Calculated properties

Compound; Symmetry; Case; Functional; Outward displacement of the outermost Cs atoms relative to the slab centre [Å]
CsTi₂Cl₇; P2₁/m; (100)-oriented surface, outermost layer Cs, subsurface Cl; r2SCAN+U+rVV10; -0.30